[HSE06@PBE] ordered Ge0.5Si0.5O2(010) [No. 65], 15.3-Å-thick slab: valence band maximum below the vacuum level = 9.02 eV
[PBE+D3(BJ)] 3R-MoSSe, freestanding sheet, 2 monolayers (remark: doubtful): valence band maximum below the vacuum level = 4.45 eV